Computed values

Calculations on an In atom (bonded to 6 O; 3.49 Å from the defect) at interstitial H (charge -1; as a hydroxyl; nearest metals In at 2.6 Å, In at 2.6 Å, In at 2.9 Å, In at 3.2 Å and In at 3.5 Å) in In-Ga-O in the amorphous phase (In:Ga at. ratio 3:1) with LAK on r2SCAN geometries (remark: such values missed their lab check, which had only other elements; a learned potential made the glass; metals trap two of the electrons, and in HSE06 such forms are almost never as stable as charge +1) yield an indium-115 quadrupolar coupling C_Q of 266 MHz.
With r2SCAN+rVV10, we obtain for Li/Ti co-doped rocksalt GaN with 2.08% Li and 4.17% Ti on the cation sites (zero pressure, one Ga<sub>45</sub>Ti<sub>2</sub>LiN<sub>48</sub> SQS) an average effective coordination number of N of 5.9 and an average bond length of N of 2.104 Å.
Calculations on an As atom (bonded to 3 Pt of the surface) of reacted AsH3 (split into As (on Pt) and 3 × H (on Pt)) on clean Pt(111) (adsorbed at an areal density of 0.94/nm²) with RPBE ΔSCF on r2SCAN+rVV10 geometries (remark: its lab check passed, but had no case like this; its calibration, in a metal, may not carry over; other products may be lower) yield an As 3d5/2 binding energy (referenced to the Fermi level, calibrated to one measured line) of 41.09 eV.
With PBEsol on HSE06 geometries, we obtain for a vacancy on the As sublattice adjacent to antisite Ga on the As sublattice (VAs–GaAs) in GaAs (gallium(III) arsenide) (charge 0, spin 1/2, about C1 symmetry, nucleus: As with 4 Ga at 2.40 to 2.51 Å, 3.8 Å from the atom with the most spin) a ⁷⁵As nuclear quadrupole coupling constant of -31.2 MHz and a site spin magnetisation (Voronoi-cell integration) of 0.053 electrons.
Calculations on Tc on Zn's site in B4 ZnO (charge +1, spin 2, about Cs symmetry, nucleus: Zn with 4 O at 1.95 to 1.96 Å, 3.41 Å from the atom with the most spin, mean of 2 alike) with hybrid DFT (HSE06) (remark: the isotropic part lacks core polarization) yield a ⁶⁷Zn A-tensor principal value closest to zero of 2.42 MHz, a principal component of A(⁶⁷Zn) with the second-largest absolute value of 2.73 MHz and a ⁶⁷Zn principal hyperfine coupling constant (largest in magnitude) of 3.30 MHz.
Calculations on an O atom (bonded to 1 In and 3 Zn; 1.97 Å from the defect) at interstitial H (charge +1; as a hydroxyl; nearest metals Zn at 2.4 Å, In at 2.5 Å, In at 2.6 Å, In at 2.7 Å and Zn at 2.8 Å) in In-Zn-O in the amorphous phase (In:Zn at. ratio 2:1) with HSE06 on r2SCAN geometries (remark: such values missed their lab check; a learned potential made the glass) yield a nuclear quadrupole coupling constant C_Q of ¹⁷O of -2.29 MHz.
With HSE06 ΔSCF on r2SCAN geometries, we obtain for an In atom (with a share of the trapped electrons; neighbours O at 2.10, 2.13, 2.21 and 2.36 Å; nearest metal In at 2.86 Å; 2.94 Å from the defect) at interstitial H (charge -1; as a hydroxyl; nearest metals In at 2.6 Å, Zn at 2.6 Å, Zn at 2.6 Å, In at 2.7 Å and In at 2.8 Å) in amorphous In-Ga-Zn oxide (In:Ga:Zn = 2:1:2) (remark: not checked against measurements; a learned potential made the glass; it may ionize in a larger cell; metals trap two of the electrons, and in HSE06 such forms are almost never as stable as charge +1; without the cell's charged background, about 0.2 eV higher per unit of positive charge) an In 3d core-level shift (CLS) from the mean In binding energy in the pristine film of -0.52 eV.
Calculations on vacant O site near the boundary between non-crystalline La<sub>2</sub>O<sub>3</sub> and non-crystalline HfO<sub>2</sub> (1.3 Å into the amorphous HfO2 from interface 1, total charge +1, reaction: H in the O vacancy → the vacancy + H on a nearby anion) with HISS (remark: one path at one site in one model; the products have a lower arrangement; not checked against measurements) yield an E<sub>a</sub>,rev of 0.73 eV and an energy of the final state relative to the initial state of 2.04 eV.
With RPBE on r2SCAN geometries, we obtain for interstitial Mn in TaB2 (P6/mmm) (remark: not checked against measurements; it pushes an atom of B off its site) a Mn defect formation energy (reference: elemental bulk Mn) of 4.92 eV.
With LDA on r2SCAN+rVV10 geometries, we obtain for a shorted capacitor of tetragonal (P4mm) PbZr0.5Ti0.5O3 (001) between Ni(001) electrodes (16 cation planes thick, ending in (Zr,Ti)O2 below and PbO above, ordered alloy, fcc Ni strained to fit the film, single domain, at the top electrode) (remark: the same calculation in r2SCAN+rVV10 missed its lab check; an interface reacted; carriers spilled into the film in r2SCAN+rVV10, so barriers and fields reflect a pinned band edge, not the interface; includes any change in the interface's bonding) a ΔΦ<sub>B</sub> for electrons (P away from electrode − P toward electrode) of 0.12 eV.
With r2SCAN+rVV10, we obtain for the band of the umbrella of CH3 bonded to N (mixed with the antisymmetric deformation of CH3 bonded to N; 6 modes per cell) at the reacting site after the step O-H* + Hf(NMe2)4 → O-Hf(NMe2)3* + HNMe2 on (0001)-oriented β-Si<sub>3</sub>N<sub>4</sub> with 6.0 OH and 6.0 NH surface species per nm² (1.5 nm² per periodic cell) (remark: such values missed their lab check in r2SCAN+rVV10; the product may have lower forms) an intensity-weighted average harmonic wavenumber of 1451 cm⁻¹ and a harmonic frequency with H replaced by D of 1106 cm⁻¹.
With PBEsol on HSE06 geometries, we obtain for Fe on Ga's site next to Zn on Ga's site in beta-Ga2O3 (C2/m) (charge +2, spin 3, on the Ga site with 4 O at a mean 1.84 Å and the Ga site with 6 O at a mean 2.00 Å, about C1 symmetry, nucleus: Fe with 6 O at 1.78 to 2.16 Å, part of the defect and with the most spin) (remark: the ground state is unsure; not a gapped ground state in this method) a site spin magnetisation (Voronoi-cell integration) of 3.175 electrons.